Simulation summary

With r2SCAN+D3(BJ), we obtain for the point defect Bi_Se (next to 1 Sn and 2 Ta) in VSn2TaSe8 in #10 (1-in-16 replacement) a substitution energy of 1.1 eV.
Calculations on the point defect Lu_Ba (6-fold site) in palmierite-type Ba3Nb2O8 (1-in-12 replacement) with PET-OMat-S+D3(BJ) (machine-learned potential) yield a substitution energy of -0.4 eV.
With N12, we obtain for the point defect Bi_Sb in Ga4SnSb2Se in #121 (1-in-10 replacement) (remark: doubtful: it includes the strain energy of another functional's geometry) a substitution energy of 0.5 eV.
With r²SCAN, we obtain for the point defect Br_O (site 3 of 3) in Sr2SnO4 in #138 (1-in-16 replacement) a substitution energy of 4.3 eV.